Computed values

Within r2SCAN meta-GGA, hexagonal Ti3MoC4 (space group No. 194) is found to have a shear modulus G of 212 GPa and a Young's modulus of 511 GPa. Heusler Ru2TiSn (space group Fm-3m) was studied in r2SCAN meta-GGA, where its shear modulus G equals 123 GPa and its Young's modulus equals 312 GPa. Within r2SCAN+U, double perovskite NiMnIn2O6 is found to have a shear modulus G of 87 GPa and a Young's modulus of 227 GPa. Within r2SCAN meta-GGA, monoclinic Mn3FeNi6 (space group No. 8) is found to have a shear modulus G of 76 GPa and a Young's modulus of 198 GPa. Within DFT (PBEsol), cubic RbSrAsO3 (space group No. 198) is found to have a shear modulus G of 12 GPa and a Young's modulus of 33 GPa. tetragonal Mg5Ag2Sb4 (space group No. 121) was studied in r2SCAN meta-GGA, where its shear modulus G equals 20 GPa and its Young's modulus equals 53 GPa. Within r2SCAN+rVV10, tetragonal InAl4As5 (space group No. 82) is found to have a shear modulus G of 41 GPa and a Young's modulus of 104 GPa. Within DFT (PBEsol), rocksalt ScS (space group No. 225) is found to have a shear modulus G of 59 GPa and a Young's modulus of 151 GPa. tetragonal Ta2Co2InSb (space group No. 115) was studied in r2SCAN+rVV10, where its shear modulus G equals 94 GPa and its Young's modulus equals 241 GPa. rhombohedral Mg4CdS5 (space group No. 166) was studied in r2SCAN meta-GGA, where its shear modulus G equals 52 GPa and its Young's modulus equals 128 GPa. Within r2SCAN meta-GGA, tetragonal TiNb2Cu (space group No. 129) is found to have a shear modulus G of 32 GPa and a Young's modulus of 89 GPa. Within r2SCAN+rVV10, HfSn2S4 (space group Pnma) is found to have a shear modulus G of 23 GPa and a Young's modulus of 57 GPa.